Computed values

At the HSE06 level, Be2Zn2SeS3 (space group C2) shows a conduction-band effective mass of 0.37 m₀.